First-principles data

Crystal, Symmetry, System, Theory, Remark, Energy relative to the unstrained cell [meV/atom]
Ba3 Cu4 O8 Sr1, "Cm, no. 8", "+3% biaxial strain in the (010) plane, other dimensions held", DFT-PBEsol, doubtful, 16.26